Calculated properties

| Crystal | Symmetry | Case | Functional | Remark | Electron band mass [m_e] |
|---|---|---|---|---|---|
| GeO8Si3 | Immm | +3% biaxial strain parallel to (010) | rev-vdW-DF2 | - | 0.38 |
| Al5InO12W | P1 | +0.5% biaxial strain parallel to (001) | PBE | - | 3.01 |
| In3Al3PAs5 | Cm | -4.5% uniaxial strain along [001] | LDA | - | 0.06 |
| Y3AlO6 | Cm | - | PBEsol | - | 0.44 |
| Ge2HfO5Zn | P3m1 | - | rVV10 | doubtful: the gap is so narrow that the bands may be inverted | 0.60 |
| Cd2Pb2S5Sn | R3m | - | PBEsol | doubtful | 0.19 |
| BiLi6Sb | R-3m | -0.5% biaxial strain parallel to (0001) | r2SCAN | - | 0.35 |
| K2NbO6Ta | P4mm | under uniaxial strain of +1.5% in the [100] direction, other dimensions fixed | PBE | doubtful | 0.43 |
| yttrium niobate | P-4m2 | - | LDA | doubtful | 0.58 |
| O8Si2SnTi | Pmmm | - | PBE | - | 0.83 |
| Ba3HfO9Ti2 | P4mm | - | PBE | - | 0.69 |
| MgO2Zn | P-4m2 | (110) biaxial strain, ε∥ = -2.4%, ε⊥ = 0 | PBE+D3(BJ) | - | 0.28 |
| O6TeW | P4/mmm | - | LDA | - | 0.25 |
| CoLi2O4Rh | C2/m | - | SCAN | - | 1.65 |
| NaLi6BiO6 | R-3m | - | PBEsol | - | 0.46 |
| germanium tetrabromide | P21/c | 3 GPa | LDA | doubtful | 0.80 |
| Ge4N4OS | Cm | -3% biaxial strain parallel to (001) | LDA | - | 0.30 |
| KAg2PS4 | I-42m | at 6 GPa | r2SCAN+D3(BJ) | - | 0.84 |
| orthorhombic strontium zirconate | Pnma | under uniaxial strain of -3% in the [010] direction, other dimensions fixed | LDA | - | 0.64 |
| BiLiO6Ti2 | R3 | - | r2SCAN | - | 1.66 |
| hafnium titanate | I-4m2 | +1% biaxial strain parallel to (110) | LDA | - | 0.74 |
| hexagonal yttrium orthoaluminate | - | uniaxial strain ε = -1.6% along [1-100] | PBEsol | - | 0.40 |
| SSeTeZn3 | P3m1 | +1.5% biaxial strain parallel to (0001) | PBE+D3(BJ) | - | 0.11 |
| CaCH2O3Cl | C2/m | -1% biaxial strain parallel to (001) | r2SCAN | doubtful | 3.19 |
| GeO2Sn | Cmc21 | - | TASK | - | 0.46 |
| GaN3ScY | C2/m | lattice fixed to that of YScAlN3 | MS2 | - | 0.35 |
| c-hafnium oxide | - | - | LDA (VWN) | - | 0.79 |
| Ba2O6SnTi | P4/mmm | -1.5% biaxial strain parallel to (001) | PBEsol | doubtful | 0.63 |
| AlIn3N6Sc2 | Pmm2 | 8 GPa | PBEsol | - | 0.17 |
| Ge3N8Si3 | P-6 | +1% biaxial strain parallel to (0001) | PBE | - | 0.35 |
| GaLu2O6Sc | P-6m2 | +1.5% shear, axes [11-20] and [1-100] | LDA | - | 0.84 |
| cubic potassium hexachlorotellurate | Fm-3m | - | r2SCAN+SOC | - | 0.60 |